{"formula": "defect complex V_O + 2 H near the heterointerface of a monoclinic HfO2(001) film on amorphous SiO2", "case": "6.2 Å into the a-SiO2 from interface 1", "xc": "HSE06", "remark": "one site in one model; a metastable level; the passivant doesn't stay bonded at the defect; includes a wider rearrangement of the stack; an unsure charge correction; its depth differs with its charge; this method missed its lab check", "height of the +4/+2 charge-state transition level above the valence band maximum of monoclinic HfO2 [eV]": 3.99}